DFT results

## AcLuSe3 (space group Cmcm)
DFT-r2SCAN results
lowest zone-centre optic mode frequency (negative when imaginary): 48.20 cm-1

## CoIrLaTi2 (space group Cmcm)
DFT-PBEsol results
lowest zone-centre optic mode frequency (negative when imaginary): 78.62 cm-1

## NbPt (space group P4/mmm)
DFT-PBEsol results
lowest zone-centre optic mode frequency (negative when imaginary): 144.4 cm-1
ab-plane electron-phonon resistivity at 300 K: 9.379 uOhm cm
c-axis resistivity due to electron-phonon scattering at 300 K: 9.589 uOhm cm
λe-ph: 0.335
electron mean free path λ (300 K): 9.836 nm

## HgMgS2 (space group R-3m)
PET-OMAD-S+D3(BJ) (machine-learned potential) results
lowest zone-centre optic mode frequency (negative when imaginary): 101.4 cm-1

## Ir3NbW2 (space group P4/mmm)
PET-OMat-S (machine-learned potential) results
lowest zone-centre optic mode frequency (negative when imaginary): 72.34 cm-1

## Ba2Bi2O2S3 (space group C2/m), -2.25% biaxial strain in the (100) plane, other dimensions held
DFT-PBEsol results
lowest zone-centre optic mode frequency (negative when imaginary): 54.01 cm-1
orientationally averaged electronic relative permittivity εr,∞: 8.149
isotropically averaged refractive index n(λ → ∞): 2.855

## fluorite O2Th, at 12 GPa
DFT-r2SCAN results
lowest zone-centre optic mode frequency (negative when imaginary): 316.9 cm-1
orientation-averaged phonon thermal conductivity at 300 K: 31.50 W/(m·K)
Tr(κL)/3 at 300 K with zero isotopic mass variance: 31.53 W/(m·K)
lab value: O2Th (Fm-3m) at ambient pressure: thermal conductivity = 13 W/(m K) (300 K, sample density 9.1 g/cm3)

## P2W (space group C2/m), -1.5% biaxial strain in the (100) plane
DFT-PBEsol results
lowest zone-centre optic mode frequency (negative when imaginary): 138.4 cm-1

## Cu2HgSnS4 (space group I-42m)
DFT-PBEsol results
lowest zone-centre optic mode frequency (negative when imaginary): 45.14 cm-1
orientation-averaged phonon thermal conductivity at 300 K: 2.615 W/(m·K)
κL (⊥ c, 300 K): 2.936 W/(m·K)
Tr(κL)/3 at 300 K with zero isotopic mass variance: 2.642 W/(m·K)

## CsF6LiPb (space group P312)
SevenNet-l3i5 (machine-learned potential) results
lowest zone-centre optic mode frequency (negative when imaginary): 45.82 cm-1

## C2TaV2 (space group R-3m)
DFT-r2SCAN results
lowest zone-centre optic mode frequency (negative when imaginary): 159.8 cm-1

## Cu3Ir4Sn2 (space group P-3m1), on the lattice of Cu3Ir4Ge2
DFT-r2SCAN results
lowest zone-centre optic mode frequency (negative when imaginary): 75.89 cm-1

## Bi2OS2 (space group P4/nmm), +1.5% biaxial strain in the (110) plane
HSE06+D3 results
lowest zone-centre optic mode frequency (negative when imaginary): -84.48 cm-1

## stannite Cu2CdSnS4 (space group I-42m), +2.4% uniaxial strain along [001]
DFT-r2SCAN results
lowest zone-centre optic mode frequency (negative when imaginary): 62.10 cm-1

## Al2InN3 (space group P-3m1), at 6 GPa
DFT-r2SCAN results
lowest zone-centre optic mode frequency (negative when imaginary): 167.6 cm-1
orientation-averaged phonon thermal conductivity at 300 K: 19.69 W/(m·K)
κL (⊥ c, 300 K): 20.96 W/(m·K)
κL,c(300 K): 17.14 W/(m·K)
Tr(κL)/3 at 300 K with zero isotopic mass variance: 19.71 W/(m·K)

## GeSi3TiZr (space group C2)
DFT-PBEsol results
lowest zone-centre optic mode frequency (negative when imaginary): 133.3 cm-1
λe-ph: 0.331
electron mean free path λ (300 K): 10.43 nm

## CaF6He2Ti (space group Fm-3m)
r²SCAN+D3(BJ) results
lowest zone-centre optic mode frequency (negative when imaginary): 42.41 cm-1
orientationally averaged electronic relative permittivity εr,∞: 2.096
isotropically averaged refractive index n(λ → ∞): 1.448
refractive index difference ne − no: 0.000

## TiGeO4 (space group I-4m2)
r²SCAN+D3(BJ)-ATM results
lowest zone-centre optic mode frequency (negative when imaginary): 196.5 cm-1
orientationally averaged electronic relative permittivity εr,∞: 4.848
isotropically averaged refractive index n(λ → ∞): 2.202
refractive index difference ne − no: 0.022

## SrCu2O2 (space group I41/amd), -2% uniaxial strain along [001]
DFT-PBEsol results
lowest zone-centre optic mode frequency (negative when imaginary): 51.26 cm-1
orientationally averaged electronic relative permittivity εr,∞: 6.288
isotropically averaged refractive index n(λ → ∞): 2.508
refractive index difference ne − no: -0.067

## TlNbOBr4 (space group C2), +5.4% shear strain between [010] and [100]
rVV10 results
lowest zone-centre optic mode frequency (negative when imaginary): 28.31 cm-1

## Br6Ca2Pb (space group C2/m)
r²SCAN+rVV10 results
lowest zone-centre optic mode frequency (negative when imaginary): 13.46 cm-1

## chalcopyrite AgGaSe2
DFT-r2SCAN results
lowest zone-centre optic mode frequency (negative when imaginary): 24.78 cm-1

## CdMgTe2 (space group P4/mmm)
rev-vdW-DF2 results
lowest zone-centre optic mode frequency (negative when imaginary): 32.25 cm-1

## Hg6MgTe7 (space group R3m)
BEEF-vdW results
lowest zone-centre optic mode frequency (negative when imaginary): 11.58 cm-1